First-principles data

- Sr2CaNi7B2 (C2/m), Cu substituting for Ni (6-fold site), 1 in 21: BEEF-vdW (remark: doubtful: it includes the strain energy of another functional's geometry) substitution energy 0.05 eV
- Zn₇S₄Se₃ (Cm), Al-for-Zn substitution (Al_{Zn}) (site 4 of 7), sublattice concentration 1/14: rev-vdW-DF2 (remark: doubtful: it includes the strain energy of another functional's geometry) substitution energy 0.88 eV
- ScOF (Fddd), Mg-for-Sc substitution (Mg_{Sc}), sublattice concentration 1/8: HSE06 hybrid DFT (remark: doubtful: it includes the strain energy of another functional's geometry) substitution energy 6.03 eV
- Au₂In₂SnSb (P4̄m2), Pb-for-Sb substitution (Pb_{Sb}), sublattice concentration 1/4: PET-OMAD-S (machine-learned potential) substitution energy -0.05 eV
- hexagonal Ga2S3 (P61), Ge substituting for S (site 3 of 3), 1 in 18: r2SCAN meta-GGA substitution energy 2.25 eV
- Hf₂TiSiO₈ (I4̄m2), Sc-for-Ti substitution (Sc_{Ti}), sublattice concentration 1/4: r2SCAN+D3(BJ)-ATM (remark: doubtful: it includes the strain energy of another functional's geometry) substitution energy 2.95 eV
- CoNi₂Cu₃Al₆ (Cmmm), Pt-for-Ni substitution (Pt_{Ni}), sublattice concentration 1/4: r2SCAN meta-GGA (remark: doubtful) substitution energy -0.69 eV
- CsAlTe₂ (C2), As-for-Te substitution (As_{Te}) (4-fold site), sublattice concentration 1/16: DFT-LDA (remark: doubtful: it includes the strain energy of another functional's geometry) substitution energy 1.53 eV